Simulation summary

MACE-MPA-0 (machine-learned potential) gives Zr4C3P (R-3m) a lowest optical phonon at the zone centre (negative if imaginary) of 110.7 cm⁻¹. DSH predicts that Zn substituting for Bi (site 3 of 4) in Bi4Ta2O11 (P-1) (1 in 8) has a calculated widest gap near the Fermi level of 2.586 eV, a calculated gap between filled and empty levels of 1.607 eV, a net spin moment of the cell of 1 μB and a largest spin moment on one atom of 0.186 μB. PET-OMat-S (machine-learned potential) predicts that CaAg₂S₂(112̄0) (#164) (10.3-Å-thick slab) has a surface energy of 0.53 J/m². PBEsol predicts that LaNi₂SbN(100) (#63) (3.8-Å-thick slab) has a surface energy of 1.15 J/m². MACE-MPA-0 (machine-learned potential) predicts that Si(P) (site 1 of 2) in sodium yttrium pyrophosphate (#4) (substituted fraction x = 1/8) has a substitution energy of 0.38 eV. OFR2 predicts that V(Cu)⁰ (site 2 of 5) in SrMgCu₁₀ (#47) (24-atom cell, μ_i = μ_i(pure element)) (remark: doubtful: it includes the strain energy of another functional's geometry) has a formation energy of 1.09 eV. r2SCAN predicts that Mo substituting for W in Nb4WC2N3 (P-6m2) (1 in 4) has a density of states within about 0.4 eV of the Fermi level of 0.326 states/eV per atom. r2SCAN predicts that Ra(K) (site 2 of 2) in K₂NaSbCl₆ (#146) (substituted fraction x = 1/8) has a substitution energy of -0.50 eV. MS-PBEl predicts that Ge substituting for C (4-fold site) in Zr2Al2Si2C5 (R-3m) (1 in 15) has a density of states within about 0.4 eV of the Fermi level of 0.182 states/eV per atom. r2SCAN predicts that V₃Ag₂ (#69) has a lattice constant a of 4.288 Å, a lattice constant b of 4.282 Å, a lattice constant c of 16.24 Å, a density of 8.209 g/cm³, a mean distance to the nearest neighbour of 2.627 Å and a mean distance from Ag to its 14 nearest neighbours of 2.963 Å. rev-vdW-DF2 gives CaLa₂Zn(110) (#99) (7.7-Å-thick slab) (remark: doubtful: it includes the strain energy of another functional's geometry) a surface energy of 0.79 J/m². HSE06 gives a neutral Se-on-Te antisite (site 1 of 2) in Ge6S3SeTe2 (P1) (24-atom cell) a calculated widest gap near the Fermi level of 0.489 eV and a calculated gap between filled and empty levels of 0.489 eV.